Computed values

Calculations on the point defect Br_O in beta-gallium oxide in C2/m, No. 12 (charge +2, spin 1/2, on the O site with 3 Ga at a mean 1.91 Å, about C1 symmetry, nucleus: Ga with 6 O at 1.92 to 2.16 Å, 2.16 Å from the atom with the most spin) with DD-PBE0 on HSE06 geometries (remark: this charge is never the stable one; the isotropic part lacks core polarization) yield an isotropic ⁶⁹Ga hyperfine coupling a of -45.6 MHz and an axial ⁶⁹Ga hyperfine coupling b (A∥ = a + 2b) of 2.09 MHz.
With hybrid DFT (HSE06), we obtain for Mn_Ga-Si_Ga in alpha-gallium nitride (charge +1, spin 2, about Cs symmetry, nucleus: Ga with 4 N at 1.94 to 1.98 Å, 3.19 Å from the atom with the most spin) (remark: the isotropic part lacks core polarization) an isotropic ⁶⁹Ga hyperfine coupling a of 12.7 MHz and an axial ⁶⁹Ga hyperfine coupling b (A∥ = a + 2b) of 0.67 MHz.